Simulation summary

We ran DFT-HSE06 on LaRh2SbAs (P4/nmm) and found that its theoretical VBM–CBM gap is 0.00 eV.
When H_i^{×} in Ba3Sc2NbO9 (#164) (30-atom cell, chemical potentials of the pure elements) is calculated with DFT-r2SCAN, the ΔEf is -1.72 eV.